Simulation summary

formula  symmetry  system  functional  remark  result
WO$_2$Cl$_2$  Cc  2D sheet, layer count 1  r2SCAN  doubtful  directionally averaged hole effective mass (harmonic mean) 1.588 mₑ
intermetallic BaRhAl$_6$  P4/mmm  gallium on the aluminum site (next to 5 Al), sublattice concentration 1/24  r2SCAN  -  substitution energy -0.55 eV
strontium manganese nitride Sr$_3$MnN$_3$  P6$_3$/m  phosphorus on the nitrogen site, sublattice concentration 1/12  r2SCAN  -  substitution energy 0.71 eV
thallium chromium selenide TlCr$_3$Se$_5$  P$\bar{1}$  manganese on the chromium site (site 3 of 4), sublattice concentration 1/12  r2SCAN  doubtful: it includes the strain energy of another functional's geometry  substitution energy 0.28 eV